Simulation summary

| formula | symmetry | system | functional | V/N [A^3/atom] |
|---|---|---|---|---|
| Eu3FeO | Pm-3m | biaxial ε∥ = -2%, (110) plane | PET-OMat-S (machine-learned potential) | 25.0 |
| B2C2Y | P4/mbm | - | PET-OMat-S (machine-learned potential) | 10.2 |
| CCrNNb | R3m | - | MACE-MPA-0 (machine-learned potential) | 9.7 |
| Ge2S5Sb2 | Cm | - | WC | 23.0 |